- MgNi4O8 (R-3m, No. 166): r2SCAN+U shifted to the HSE06 gap theoretical onset above band gap 0.28 eV, onset of direct absorption at 10 per μm 3.08 eV, direct absorption at 589 nm 0.00 per μm, efficiency of an ideal solar cell 0.5 μm thick by direct absorption 7.6 %
- Ca2N2O11Ti6 (Cm, No. 8): r2SCAN nearest neighbours (Ti–O) 1.77 Å, nearest neighbours (Ti–N) 1.90 Å, nearest neighbours (Ca–O) 2.45 Å
- BaMgIn11 (C2/m): r2SCAN bulk modulus 39 GPa
- NbS4V (Pm, No. 6): r2SCAN+rVV10 hole mass (at 7° from c) 2.0 m_e, hole mass (along b) 3.0 m_e, hole mass (at 7° from the normal to the bc plane) 6.2 m_e
- InK3O7Si2 (P63/mmc, No. 194): r2SCAN electrons per atom (filled shells, Si 3p) 0.9, band centre from the valence band top (filled shells, Si 3p) -3.84 eV, electrons per atom (filled shells, O 2p) 5.2, band centre from the valence band top (filled shells, O 2p) -2.18 eV
- Co14NiPd (Amm2): r2SCAN net magnetic moment 1.63 μB/atom
- Rb2SnS3 (P-1): r2SCAN+rVV10 theoretical least direct gap with spin-orbit coupling 2.80 eV
- Ge2LaMgNi2 (P-3m1, No. 164): r2SCAN interband ε2 (3 eV) 10, interband ε2 (5 eV) 9.5
- Bi2Ge3S6 (C2/m, No. 12): r2SCAN electrons per atom (filled shells, S 3p) 4.6, band centre from the valence band top (filled shells, S 3p) -3.25 eV
- CoFeLa2 (R3m, No. 160): r2SCAN+rVV10 colour CIELAB (L*) 79, colour CIELAB (a*) 1, colour CIELAB (b*) 1, colour CIELAB (C*) 1
- Fe3HfTa2 (P4/mmm, No. 123): r2SCAN permittivity at 633 nm (ε1) 5.9, permittivity at 633 nm (ε2) 23
- Rh2Te (P-62m, No. 189): HSE06 theoretical band gap with spin-orbit coupling 0.00 eV; vs experiment: Rh2Te (phase not stated): band gap = 0 eV (a metal, no gap)
- C12H15NO (P21, No. 4): r2SCAN+rVV10 gap slope with pressure -80.4 meV/GPa, theoretical gap slope with log volume 0.92 eV, theoretical least direct gap slope with log volume 0.88 eV, hydrostatic bulk modulus 11.5 GPa
- AsCuRbSe3 (P21/m, No. 11): HSE06 theoretical band gap 0.00 eV
- CoIS (C2/m, No. 12): r2SCAN+rVV10 volume 21.8 Å³/atom
- La6Mg5Zn (Cmmm): r2SCAN field gradient Vzz (Zn) -0.09 ×10²¹ V/m², field gradient's asymmetry (Zn) 0.86, quadrupole coupling size (Zn) 0.269 MHz, highest NQR line (Zn) 0.073 MHz
- Ag4BrF3 (Cmmm, No. 65): r2SCAN states at the Fermi level 0.017 per eV per atom
- In9La2Sr (P4/mmm, No. 123): r2SCAN elastic constant (C11) 79.6 GPa, elastic constant (C12) 34.3 GPa, elastic constant (C13) 31.7 GPa, elastic constant (C33) 79.1 GPa, elastic constant (C44) 30.7 GPa, elastic constant (C66) 32.0 GPa
- At3KRb2 (P-3m1, No. 164): HSE06 theoretical least direct gap 3.94 eV, theoretical band gap with spin-orbit coupling 3.01 eV, theoretical least direct gap with spin-orbit coupling 3.01 eV
- O6Rh2Sb (P42/mnm, No. 136): r2SCAN formation energy -1.18 eV/atom
- C16H18O2 (P21/c, No. 14): r2SCAN+rVV10 electrons per atom (filled shells, C 2p) 2.9, band centre from the valence band top (filled shells, C 2p) -4.91 eV, electrons per atom (filled shells, H 1s) 0.7, band centre from the valence band top (filled shells, H 1s) -5.50 eV, electrons per atom (filled shells, O 2p) 4.2, band centre from the valence band top (filled shells, O 2p) -4.66 eV
- Ba7SiN6 (Pbcn): r2SCAN mean Bader basin volume (Ba) 26.0 Å³, mean Bader basin volume (Si) 3.9 Å³, mean Bader basin volume (N) 19.3 Å³
- Al3W (C2/m, No. 12): r2SCAN electrons per atom (filled shells, W 5d) 5.5, band centre from the Fermi level (filled shells, W 5d) -2.29 eV, electrons per atom (filled shells, Al 3p) 2.1, band centre from the Fermi level (filled shells, Al 3p) -4.20 eV
- SrCaMg2Bi4 (I4mm): r2SCAN+rVV10 permittivity at 633 nm (ε1) 9.4, permittivity at 633 nm (ε2) 4.4